First-principles data

r2SCAN with HSE06 band edges run on GeSi2O6 (space group C2/c, #15), phosphorus replacing silicon finished: zero-phonon line for hole capture in charge state -1 = 4.91 eV, Franck–Condon shift for hole capture at charge -1 = 1.62 eV, ⟨ħω⟩ (h⁺ capture, initial q = -1) = 65 meV, ΔEb (classical, nonradiative hole capture, q = -1) = 1.66 eV, PL peak position for radiative hole capture by the -1 charge state = 3.29 eV, PL FWHM (300 K, hole capture, initial charge -1) = 0.83 eV